At the r2SCAN level, BiMoAs [Cmc2$_{1}$, No. 36] shows a min. optical phonon freq. at Γ (imag. as negative) of 59.40 cm-1.
At the PET-OMAD-S (machine-learned potential) level, SnCu$_{4}$Te$_{4}$ [I$\bar{4}$2m, No. 121] shows a min. optical phonon freq. at Γ (imag. as negative) of 39.93 cm-1.
At the r2SCAN level, SnMnZn [P4/nmm, No. 129] (lattice fixed to that of MgMnSn) shows a min. optical phonon freq. at Γ (imag. as negative) of 64.21 cm-1.
At the MACE-MPA-0 (machine-learned potential) level, GaCdIr$_{2}$ [P4/mmm, No. 123] (remark: doubtful: it relaxed to a cell whose proportions differ from the given one's by over 8%) shows a min. optical phonon freq. at Γ (imag. as negative) of 71.62 cm-1.
At the PET-OMat-S (machine-learned potential) level, Zn$_{3}$AgMg$_{2}$ [R$\bar{3}$m, No. 166] shows a min. optical phonon freq. at Γ (imag. as negative) of 55.31 cm-1.
According to r2SCAN+rVV10, Ga$_{2}$Se$_{2}$Te [R$\bar{3}$m, No. 166] has a min. optical phonon freq. at Γ (imag. as negative) of -46.98 cm-1.
At the r2SCAN+D3(BJ) level, Sn$_{3}$S$_{5}$Se [P3m1, No. 156] (lattice fixed to that of V$_{3}$S$_{5}$Se) shows a min. optical phonon freq. at Γ (imag. as negative) of 27.35 cm-1.
According to r2SCAN, Ta2PtCu3 [R-3m] has a min. optical phonon freq. at Γ (imag. as negative) of 71.12 cm-1.
At the r2SCAN level, PtSrO$_{3}$ [P6$_{3}$mc, No. 186] (lattice fixed to that of SrNiO$_{3}$) shows a min. optical phonon freq. at Γ (imag. as negative) of -36.40 cm-1.
According to HSE06+D3(BJ), In3GaSe2S2 [R3m] (+2% biaxial strain in the (0001) plane, other dimensions held) has a min. optical phonon freq. at Γ (imag. as negative) of 21.77 cm-1.
According to PBEsol, HfAuCu4 [F-43m] has a min. optical phonon freq. at Γ (imag. as negative) of 102.6 cm-1.
According to HSE06, Li2SrI4 [C2/m] (on the lattice of Li2CaI4) has a min. optical phonon freq. at Γ (imag. as negative) of 27.95 cm-1.